At the PET-OMat-S (machine-learned potential) level, Ta2GaC MAX phase shows a cell volume per atom of 14.5 Å³ per atom.
At the PBE level, Cd2SeTe (space group R3m) (under -1.2% of biaxial strain in the (0001) plane ({111} on the underlying cubic axes)) shows a calculated HOMO-LUMO gap of 0.134 eV.
At the HSE06@PBE level, Pb2SnGeS4 (space group Pm) shows a calculated band-gap energy of 1.25 eV.
When Ga0.75Al0.25As (alloy, F-43m) is measured, the band gap is 1.81 eV (film, 300 K, direct, reflectivity). According to LDA, ordered Ga0.75Al0.25As (space group P3m1) has a calculated largest spacing between adjacent energy levels near the Fermi level of 0.456 eV and a calculated HOMO-LUMO gap of 0.456 eV.